We ran DFT (r2SCAN) on KInSb4 in Fdd2 and found that its formation energy from the elements is -0.24 eV atom⁻¹. When CoGe in P6/mmm, hexagonal is calculated with DFT (r2SCAN), the formation energy from the elements is -0.06 eV atom⁻¹. When Ca₇ZrTi₈N₁₆ in P4mm, tetragonal is calculated with DFT (r2SCAN), the formation energy from the elements is -1.60 eV atom⁻¹. When Pt₅SbSe₃ in Pc, monoclinic is calculated with DFT (r2SCAN), the formation energy from the elements is -0.36 eV atom⁻¹. When Sc₂Pt₃Si₂ in Pbam, orthorhombic is calculated with DFT (r2SCAN), the formation energy from the elements is -1.27 eV atom⁻¹. We ran HSE06+D3 on CdIn₂SnP₄ in I4̄, tetragonal and found that its formation energy from the elements is -0.21 eV atom⁻¹. When LiGaO₂ in Cm, monoclinic is calculated with hybrid DFT (HSE06), the formation energy from the elements is -2.08 eV atom⁻¹. We ran r2SCAN+rVV10 on BaPtSb in P6̄m2, hexagonal and found that its formation energy from the elements is -1.07 eV atom⁻¹. When A15 Nb₃Os in Pm3̄n, cubic is calculated with DFT (r2SCAN), the formation energy from the elements is -0.31 eV atom⁻¹. We ran DFT (r2SCAN) on ScGaO₃ in I4̄m2, tetragonal and found that its formation energy from the elements is -2.89 eV atom⁻¹. We ran DFT (r2SCAN) on Cu2HgSiTeS3 in Cm and found that its formation energy from the elements is -0.38 eV atom⁻¹. We ran r2SCANh on Ga₄GeSe₄ in I4̄, tetragonal and found that its formation energy from the elements is -0.62 eV atom⁻¹. We ran r2SCAN+rVV10 on HgCdP₄ in C222₁, orthorhombic and found that its formation energy from the elements is -0.07 eV atom⁻¹. We ran DFT (r2SCAN) on rocksalt SnP in Fm3̄m, cubic and found that its formation energy from the elements is 0.00 eV atom⁻¹. When Ca₂Pt₉In₂Ga₆ in R3̄m, rhombohedral is calculated with DFT (r2SCAN), the formation energy from the elements is -0.79 eV atom⁻¹. We ran DFT (r2SCAN) on Ca7YPd8 in Pmm2 and found that its formation energy from the elements is -0.72 eV atom⁻¹. When CdSb₂ in I4₁22, tetragonal is calculated with DFT (r2SCAN), the formation energy from the elements is -0.06 eV atom⁻¹. When Tc6IrSi in P-6m2 is calculated with DFT (r2SCAN), the formation energy from the elements is -0.20 eV atom⁻¹. We ran DFT (r2SCAN) on LaB₃O₆ in P6₃, hexagonal and found that its formation energy from the elements is -2.85 eV atom⁻¹. When HgZnSe₂ in P3₂21, trigonal is calculated with HSE06+D3, the formation energy from the elements is -0.47 eV atom⁻¹. When MoON in P6̄m2, hexagonal is calculated with DFT (r2SCAN), the formation energy from the elements is -1.09 eV atom⁻¹. When Si₃P₃H in Pnma, orthorhombic is calculated with DFT (r2SCAN), the formation energy from the elements is -0.12 eV atom⁻¹. We ran DFT (PBEsol) on Mg₁₃Ag₁₂Al₄Ge₁₆ in I4̄3m, cubic and found that its formation energy from the elements is -0.01 eV atom⁻¹. We ran HSE06+D3 on PbSnTeSe in R3m, rhombohedral and found that its formation energy from the elements is -0.44 eV atom⁻¹.